First-principles data

compound; space group; system; functional; net spin moment [μB per atom]
ZnV2Se4; Fd-3m; -; LDA; 0.56
O8 Si2 Sr2 V1; P4bm, tetragonal; -; r²SCAN; 0.08
manganese iodide (MnI2); -; 2D form, uniaxial strain of +2% parallel to the shortest primitive vector, no Poisson relaxation; GGA-PBEsol; 0.00
magnesium chromium iron oxide (MgCrFeO4); C2/c, monoclinic; -; r²SCAN; 0.00
Fe-Pt-Ni compound Fe3Pt2Ni3; Pmmm, orthorhombic; ε_biax = +1% in the (010) plane; GGA-PBE; 1.41
Eu2SrGe3O9; C2/c; -; PBE+U; 0.93
WVS4; P-6m2; +3% biaxial strain in the (10-10) plane; LDA; 0.03
Cs2Ni2Cl3I3; Cm; +1% uniaxial strain along [001]; GGA-PBE; 0.40
Fe-Co-Ni compound Fe5Co2Ni3; P2/m, monoclinic; uniaxially strained by +1% along [010]; GGA-PBE; 1.76
Sr-Mn-Re-Pb compound Sr2MnRePb4; I-4m2, tetragonal; -; GGA-PBE; 0.45
Co2PtNi5; P4/mmm; -; revPBE; 0.91
niobium manganese oxide (NbMn6O12); R-3, rhombohedral; -; r²SCAN; 1.21